Task: estimate the MACE-MPA-0 (machine-learned potential) result for a L12 Au3Cu(111) slab (thickness t = 6.9 Å).
Answer: surface energy 0.7 J/m2

Task: estimate the PBEsol result for an ordered In0.75Ga0.25P(010) slab [Cm, monoclinic] (thickness t = 6.1 Å).
Answer: surface energy 0.8 J/m2

Q: What does PBEsol give for a hexagonal LaCl3(0001) slab [P6_3/m, hexagonal] (thickness t = 10.8 Å)?
A: The surface energy is 0.4 J/m2.

Q: What does PBE give for a NiCoHfSi2(100) slab [I-4m2, tetragonal] (thickness t = 7.5 Å)?
A: The surface energy is 2.3 J/m2.

Q: What does PBEsol give for a PdAsSe(110) slab [P2_13, cubic] (thickness t = 12.9 Å)?
A: The surface energy is 0.9 J/m2.

Task: estimate the PBEsol result for the (11-20) surface of HgCdSeTe [R3m] (9.1 Å film) (remark: doubtful: it includes the strain energy of another functional's geometry).
Answer: surface energy 0.2 J/m2

Q: What does vdW-DF-C09 give for an Al2AgCo(110) slab [P4/mmm, tetragonal] (thickness t = 8.1 Å) (remark: doubtful: it includes the strain energy of another functional's geometry)?
A: The surface energy is 1.8 J/m2.

Task: estimate the r2SCAN result for a B3As2Sb(11-20) slab [P3m1, trigonal] (thickness t = 5.2 Å).
Answer: surface energy 1.4 J/m2